DFT results

| formula | space group | theory | result | lab value |
|---|---|---|---|---|
| VS2 | I-4m2 | HSE06 | computed minimum direct energy gap 0.48 eV | - |
| monoclinic Si2 Sr3 Zn1 | P2₁/c | HSE06 | computed minimum direct energy gap 1.03 eV; computed band gap with SOC 1.03 eV | - |
| La3FeGaS7 | P63 | HSE06 | computed minimum direct energy gap 2.93 eV | - |
| orthorhombic Ba2 F6 Sr1 | Immm | GW (G0W0 from r²SCAN) | computed minimum direct energy gap 10.58 eV; quasiparticle residue at the top of the valence band 0.80; quasiparticle weight at the conduction band minimum 0.89; computed band gap with SOC 10.54 eV; computed direct gap E_g,dir with spin-orbit coupling included 10.57 eV | - |
| Sr6Bi3As | P21/c | HSE06 | computed minimum direct energy gap 0.82 eV; computed band gap with SOC 0.51 eV; computed direct gap E_g,dir with spin-orbit coupling included 0.51 eV | - |
| monoclinic K1 Mn1 S2 | C2/c | r2SCAN | computed minimum direct energy gap 0.72 eV | - |
| CaMg2Bi2 | P-3m1 | GW (G0W0 from r²SCAN) | computed minimum direct energy gap 1.48 eV; quasiparticle residue at the top of the valence band 0.78; quasiparticle weight at the conduction band minimum 0.79; computed band gap with SOC 0.94 eV; computed direct gap E_g,dir with spin-orbit coupling included 0.94 eV | - |
| Na2GeO2(OH)2·5H2O | P21 | HSE06 | computed minimum direct energy gap 6.23 eV; computed band gap with SOC 6.11 eV | - |
| tetragonal F7 Fr1 Rb2 Si1 | P4/mbm | HSE06 | computed minimum direct energy gap 7.23 eV; computed band gap with SOC 7.06 eV; computed direct gap E_g,dir with spin-orbit coupling included 7.06 eV | - |
| rhombohedral Al4 Cu1 In1 S8 | R3m | r2SCAN | computed minimum direct energy gap 1.34 eV | - |
| tetragonal lutetium tantalate | I4₁/a | GW (G0W0 from r²SCAN) | computed minimum direct energy gap 6.77 eV; quasiparticle residue at the top of the valence band 0.78; quasiparticle weight at the conduction band minimum 0.81; computed band gap with SOC 6.61 eV; computed direct gap E_g,dir with spin-orbit coupling included 6.72 eV | - |
| monoclinic Cu2 O19 Rb2 Si8 | P2₁/m | HSE06 | computed minimum direct energy gap 4.71 eV | - |
| trigonal Br6 Pu1 Rb1 Sr1 | P3̄1c | HSE06 | computed minimum direct energy gap 3.57 eV | - |
| BaVO3 | Cm | HSE06 | computed minimum direct energy gap 1.34 eV | - |
| chalcopyrite cadmium silicon arsenide | I4̄2d | GW (G0W0 from r²SCAN) | computed minimum direct energy gap 1.49 eV; quasiparticle residue at the top of the valence band 0.77; quasiparticle weight at the conduction band minimum 0.78; computed band gap with SOC 1.45 eV; computed direct gap E_g,dir with spin-orbit coupling included 1.45 eV | band gap 1.55 eV (chalcopyrite), band gap 1.55 eV (chalcopyrite, at Γ) |
| Sr4N2Cl5 | Immm | HSE06 | computed minimum direct energy gap 1.62 eV | - |